Formula, Space group, System, Theory, Computed E_gap [eV]
Pb2Zr3O8, C2/m, -, HSE06, 4.4
BaMgAgGa2, F222, -, PBEsol, 0.0
Pt2In, P6_3/mmc, +2% isotropic strain within the (0001) plane, MS0, 0.0
MgYIr4, F-43m, -, r²SCAN, 0.0